DFT results

With PBEsol, we obtain for CoNi2Si6 [P-3m1] (-2.4% uniaxial strain along [0001]) a volume per atom of 12.5 Å³/atom.
Calculations on Zr2Fe3Ga [P6_3/mmc] with PW91 yield an electronic density of states near the Fermi level (within about 0.4 eV) of 0.703 states/eV per atom, a spin polarization near the Fermi level of -3.17 % and a largest on-site spin moment of 1.647 Bohr magnetons.